Calculated properties

DFT-HSE06 gives titanium orthosilicate (TiSiO4) (P6_3mc) a mean electron mass of 2.69 electron masses.
HISS gives BiLaSr2O6 (R-3) a mean electron mass of 0.62 electron masses.
HISS predicts that Li3SbSe2Te2 (Cmm2) has a mean electron mass of 0.48 electron masses.
r²SCAN+SOC predicts that AgRb2GaF6 (P-3m1) has a mean electron mass of 0.63 electron masses.
DFT-r2SCAN gives ordered Mg0.5Cd0.25Zn0.25Se (P-4m2) a mean electron mass of 0.17 electron masses.
DFT-HSE06 gives La2MgO4 (Imma) a mean electron mass of 0.49 electron masses.
MS-B86bl gives VLiTe2 (P6_3/mmc) a mean electron mass of 0.90 electron masses.
DFT-PBEsol gives Sr3GeN3 (R-3) (remark: doubtful: the gap is so narrow that the bands may be inverted) a mean electron mass of 1.00 electron masses.
DFT-HSE06 predicts that ScCuSi2O6 (R32) has a mean electron mass of 0.80 electron masses.
rMGGAC predicts that Al2Se5 (I4/m) has a mean electron mass of 0.73 electron masses.
DFT-r2SCAN gives Pb7MgSSe7 (P3m1) a mean electron mass of 0.64 electron masses.
DFT-PBEsol gives CaSr2Te3 (P-3m1) a mean electron mass of 0.33 electron masses.
DFT-PBEsol gives delafossite copper tantalum nitride (R-3m) (in the unit cell of NaTaN2) (remark: doubtful) a mean electron mass of 0.82 electron masses.
DFT-r2SCAN gives CsClF (I4/mmm) a mean electron mass of 2.50 electron masses.
r²SCAN+D3(BJ)-ATM gives BaSrBi2S5 (Cm) a mean electron mass of 0.41 electron masses.
r²SCAN+SOC predicts that ordered Mg0.5Hg0.5C2N2S2 (I-4) has a mean electron mass of 2.06 electron masses.
HISS predicts that PtPN (P2_13) has a mean electron mass of 0.64 electron masses.
DFT (LDA) predicts that AlCuI4 (I-4) (remark: doubtful) has a mean electron mass of 0.67 electron masses.
mBJ gives tritin tetranitride (Sn3N4) (R-3m) a mean electron mass of 0.13 electron masses.
DFT (LDA) predicts that YLaRbKTe4 (P2/m) (remark: doubtful) has a mean electron mass of 0.45 electron masses.
r²SCAN+D3(BJ)-ATM predicts that AuRbTeSe2 (C2/c) has a mean electron mass of 0.40 electron masses.
DFT-r2SCAN predicts that Ba3GaO4F (I4/mcm) (remark: doubtful) has a mean electron mass of 0.43 electron masses.
HSEsol predicts that ScAcLi4Na2P4 (C2/m) (remark: doubtful) has a mean electron mass of 0.50 electron masses.
DFT-r2SCAN gives ordered Sc0.6Ga0.4N (C2/m) a mean electron mass of 0.44 electron masses.
DFT-r2SCAN predicts that InAl4Sb3As2 (I-4m2) has a mean electron mass of 0.17 electron masses.
DFT-HSE06 gives Al2NP (Pmc21) a mean electron mass of 0.26 electron masses.
DFT-r2SCAN gives Sr2Ge (Fm-3m) a mean electron mass of 0.59 electron masses.
SCAN+rVV10 predicts that CdCs2SeS (Ima2) has a mean electron mass of 0.28 electron masses.
DFT-r2SCAN predicts that CaK2IBr3 (Cm) (remark: doubtful) has a mean electron mass of 0.85 electron masses.
DFT-PBEsol predicts that SnSrAu2Cl6 (R-3) has a mean electron mass of 0.57 electron masses.
DFT-r2SCAN predicts that AlB3P3As (Pm) has a mean electron mass of 0.35 electron masses.
DFT-r2SCAN gives KLiMg3O4 (Cm) a mean electron mass of 0.41 electron masses.